GGA-PBEsol predicts that monoclinic Sr2Ga2Ge [C2/m, monoclinic] has a lowest zone-centre optic mode frequency (negative when imaginary) of 36.76 1/cm. r²SCAN predicts that the (11-20) surface plane of rhombohedral ordered Cd0.2Hg0.6Zn0.2Te [R3m, rhombohedral] (6.8 Å film) has a nearest-neighbor distance averaged over all atoms of 2.737 Å, a film thickness measured between the outermost atomic centers of 5.067 Å and a minimum interatomic distance of 2.591 Å. HSE predicts that a neutral V_Ni center in hexagonal YNi2In [P63/mmc, hexagonal] (32-atom cell, from the pure elements) (remark: doubtful: it includes the strain energy of another functional's geometry) has an energy of formation of 0.71 eV. HSE06+D3(BJ) predicts that a free-standing 2D crystal of monoclinic Zr2NbSe6 [C2/m, monoclinic] (1 layer) has a theoretical VBM–CBM gap of 0.00 eV. r²SCAN predicts that the (010) surface plane of monoclinic ScAgF4 [P21/c, monoclinic] (12.9 Å film) has a surface energy per unit area of 0.68 J/m^2. r2SCAN+D3(BJ) predicts that SnPtS3Te [Cm] has a unit-cell parameter a of 24.93 Å, a unit-cell parameter b of 3.691 Å and a lattice parameter c of 6.393 Å. r²SCAN gives the (110) surface plane of tetragonal Fe5Co3PtNi [P4mm, tetragonal] (5.8 Å film) a nearest-neighbor distance averaged over all atoms of 2.424 Å, a film thickness measured between the outermost atomic centers of 4.256 Å and a minimum interatomic distance of 2.325 Å. HSE gives the (100) surface plane of tetragonal W2IrRh [I4/mmm, tetragonal] (5.8 Å film) (remark: doubtful: it includes the strain energy of another functional's geometry) a surface energy per unit area of 3.78 J/m^2.